Calculated properties

| Formula | Symmetry | System | Theory | Remark | Result |
|---|---|---|---|---|---|
| CaPb2Bi2 | R-3m | - | GGA-PBEsol | - | enthalpy of formation -0.3 eV per atom |
| (3 1 -1)-oriented FeSi surface | C2/m | - | r²SCAN | - | workfunction 4.5 eV |
| Ni7Pt4Te | I4/mmm | - | r²SCAN | - | V/N 14 Å3/atom |
| Rb2Ba22Si8O39 | P4/m | point defect O_i | r²SCAN | - | effective volume of one added oxygen atom -11.6 Å^3 |
| NdZnAsO | R-3m | - | r²SCAN | - | ρ 6.65 g/cc; energy above the convex hull of competing phases 11 meV/atom |
| K2Os2O9 | P-1 | - | r²SCAN+U | - | total magnetic moment per atom 0.0 μB per atom |
| NaU2Hf4P7 | P63/mmc | - | r²SCAN | - | enthalpy of formation -1.3 eV per atom |
| ordered Hg0.75Cd0.25Te | P-43m | - | HSE | - | calculated lowest direct bandgap 0.33 eV; calculated SOC-corrected band gap 0.00 eV |
| stishovite (SiO2) | - | - | DD-r²SCANH | - | lowest direct band-to-band transition energy minus band gap in DD-r2SCANH 0.00 eV |
| Sr3Bi2Se6 | R-3m | - | HSE | - | calculated band gap E_g 1.2 eV |
| La2Cu6Ti7TaO24 | R-3 | - | r²SCAN | the magnetic order is undecided | largest atomic magnetic moment 0.41 μ_B; magnetization 0.08 T; Fermi-level spin polarization magnitude 100 %; magnetic energy difference ΔE = E_other − E_FM (lowest-energy other order) 2 meV per magnetic atom |
| Y2Sc3O7 | C2/m | - | r²SCAN | - | enthalpy of formation -3.7 eV per atom |
| InCrO3 | R-3 | - | r²SCAN | - | V/N 11 Å3/atom |
| TiRu3O8 | Immm | - | r²SCAN | the magnetic order is undecided | largest atomic magnetic moment 1.03 μ_B; magnetization 0.00 T; Fermi-level spin polarization magnitude 0.00 % |
| KPb14RuO16 | P4mm | - | r²SCAN+rVV10 | - | ρ 8.65 g/cc; energy above the convex hull of competing phases 46 meV/atom; crystal binding energy relative to isolated atoms 4.23 eV per atom |
| L10 PdAu | P4/mmm | (101) surface | r²SCAN | - | workfunction 5.3 eV |
| Ba3PtO4 | C2/m | - | the study of doping limits (r²SCAN, against HSE06's band edges) | - | E_F − E_V at the p-type doping limit -0.48 eV; n-type pinning energy below the CBM 0.42 eV |
| PbTh2O5 | P4/nmm | - | HSE | - | enthalpy of formation -3.3 eV per atom |
| As4S4 | C2/c | (102) surface | r²SCAN+rVV10 | - | surface energy γ 0.2 J/m^2 |
| I-Cu2WS4 | I-42m | - | r²SCAN | - | bulk elastic modulus 23 GPa |
| Cs5RbPtTe2 | Pnma | - | DD-r²SCANH with spin-orbit coupling | - | lowest direct band-to-band transition energy minus band gap in DD-r2SCANH 0.02 eV |
| Bi3Mn2SbS8 | Cm | - | r²SCAN+rVV10 | - | ρ 5.70 g/cc; energy above the convex hull of competing phases 5 meV/atom; crystal binding energy relative to isolated atoms 3.61 eV per atom |
| Ti3N2 | Immm | - | r²SCAN | - | V/N 11 Å3/atom |
| (0001)-oriented HfTa2C surface | R-3m | - | r²SCAN | - | surface energy γ 2.4 J/m^2 |
| Rh2AlGe2 | P-3m1 | - | r²SCAN | - | ρ 8.07 g/cc; crystal binding energy relative to isolated atoms 5.00 eV per atom; electronic DOS g(E_F) 0.202 per eV per atom |
| Zr2Ge2PS | P4/nmm | - | r²SCAN | - | ρ 6.05 g/cc; energy above the convex hull of competing phases 80 meV/atom; crystal binding energy relative to isolated atoms 5.34 eV per atom; electronic DOS g(E_F) 0.14 per eV per atom |
| ThAgSbO | P4/nmm | elements: metals | r²SCAN | another defect is cheaper | lowest antisite pair formation energy 4.22 eV |
| ordered Fe3Ge0.5Si0.5 | P-6m2 | - | r²SCAN | - | largest atomic magnetic moment 2.60 μ_B; magnetization 1.82 T; Fermi-level spin polarization magnitude 23 %; magnetic energy difference ΔE = E_other − E_FM (lowest-energy other order) 65.3 meV per magnetic atom |
| Mo2NiRu | I4/mmm | - | r²SCAN | - | shear modulus μ 127 GPa; Young's modulus E 332 GPa |
| PbHg6Al8Te20 | I-4 | - | HSE | - | calculated band gap E_g 0.8 eV |
| ZnMnF4 | P21/c | - | r²SCAN+U | - | shear modulus μ 36 GPa; Young's modulus E 94 GPa |
| Ti4Pt2B9 | P3m1 | - | GGA-PBEsol | - | enthalpy of formation -0.9 eV per atom |